Computed values

CsAlC2S6 in R-3 | DFT-PBEsol (remark: doubtful) | me* 0.70 m₀
Al3GaS6 in P1 | WC | me* 0.35 m₀
ZnTa2O6 (zinc tantalate) in C2/m, No. 12 | AM05 | me* 0.89 m₀
HfTiN2O in I4mm, No. 107 | DFT-PBEsol (remark: doubtful) | me* 0.30 m₀